Calculated properties

PBEsol ΔSCF on r²SCAN+rVV10 geometries predicts that a surface Hf atom (bonded to 6 O, and to F of the adsorbate; 1.1 Å below the adsorbate-free surface's top heavy atom) beside reacted MoF6 (split into F5MoO (with O from the slab, on Hf) and F (on Hf)) on hydroxylated monoclinic HfO2(001), with 7.6 bridging OH per nm² (coverage 0.95 per nm²) (remark: its lab check passed, but had no case like this; other products may be lower; less sure for a transition metal in a compound) has a XPS chemical shift of Hf 4f7/2 from the substrate component of 0.01 eV.
rev-vdW-DF2 gives O absorbed interstitially just under the (100) surface of Ir (1.7 O/nm², most stable site at a depth of 2.15–4.3 Å) (remark: the real surface reconstructs, unlike this one) a lowest of the three vibrational frequencies of O (host atoms fixed) of 598 1/cm, an intermediate frequency among the three frozen-host vibrational modes of the oxygen atom of 631 1/cm and a frozen-host frequency of the hardest of the three vibrational modes of the oxygen atom of 635 1/cm.
ωB97M-V//ωB97X-D3(BJ) predicts that an intermediate in the gas-phase protonolysis reaction PtF6 + CH3SH → Pt(CH3S)F5 + HF (triplet, whose only reacting bonds are the old Pt-F and the new H-F) (remark: not checked against measurements; strong spin-orbit coupling is left out) has an enthalpy relative to the separated reactants at 298 K of -297.3 kJ/mol.
binary-encounter-Bethe (BEB) theory on Hartree-Fock orbitals with an ωB97M-V threshold gives gaseous TiMeCl3 (name: trichloro(methyl)titanium) (remark: not checked against measurements) an electron-impact ionisation rate coefficient for Maxwellian electrons at kT = 2 eV of 1.8e-16 m³/s, an electron-impact ionisation rate coefficient for Maxwellian electrons at kT = 3 eV of 2e-15 m³/s and an electron-impact ionisation rate coefficient for Maxwellian electrons at kT = 5 eV of 1.6e-14 m³/s.